Q: What does GGA-PBEsol give for monoclinic Co₂PtNiSi₄ (Pm) ((010)-plane biaxial strain: +2%, cell clamped out of plane)?
A: The mean nearest-neighbour (NN) spacing is 2.311 Å, the minimum first-shell distance around Si is 2.254 Å and the maximum first-shell Si–neighbour separation r_max is 2.735 Å.

Q: What does GGA-PBE give for rhombohedral InFeO₃ (R32) (+3% strain along the [0001] axis, no transverse cell relaxation)?
A: The mean nearest-neighbour (NN) spacing is 2.064 Å, the minimum first-shell distance around Fe is 2.005 Å and the maximum first-shell Fe–neighbour separation r_max is 2.173 Å.

Q: What does GGA-PBE give for Mo3Co (P4/mmm) (on the lattice of Fe3Co)?
A: The mean nearest-neighbour (NN) spacing is 2.466 Å and the ⟨dNN⟩ (Mo site, 8-fold coordination) is 2.466 Å.

Task: estimate the PBE+D3(BJ) result for monoclinic WMoS₂Se₂ (Cm) (+1.6% strain along the [010] axis, no transverse cell relaxation).
Answer: mean nearest-neighbour (NN) spacing 2.448 Å, minimum first-shell distance around S 2.403 Å and maximum first-shell S–neighbour separation r_max 2.421 Å

Task: estimate the GGA-PBE result for trigonal W₂MoO₉ (P3̄m1) ((0001)-plane biaxial strain: +3.6%, cell clamped out of plane).
Answer: mean nearest-neighbour (NN) spacing 1.959 Å, minimum first-shell distance around W 1.961 Å and maximum first-shell W–neighbour separation r_max 1.962 Å

Q: What does GGA-PBEsol give for a two-dimensional structure of VFeI₆ (remark: doubtful)?
A: The mean nearest-neighbour (NN) spacing is 2.703 Å, the out-of-plane distance between the outermost atoms is 3.130 Å, the lattice constant a is 6.851 Å and the ⟨dNN⟩ (I site, 2-fold coordination) is 2.715 Å.

Q: What does GGA-PBE give for GaAl6As7 (R3m) (+2.25% shear strain between [0001] and [1-100])?
A: The mean nearest-neighbour (NN) spacing is 2.476 Å, the minimum first-shell distance around As is 2.473 Å and the maximum first-shell As–neighbour separation r_max is 2.492 Å.

Task: estimate the GGA-PBE result for a two-dimensional structure of BiSb₃Te₆ (in-plane εxx = εyy = +2%).
Answer: mean nearest-neighbour (NN) spacing 3.052 Å, out-of-plane distance between the outermost atoms 7.321 Å, minimum first-shell distance around Bi 3.110 Å and maximum first-shell Bi–neighbour separation r_max 3.249 Å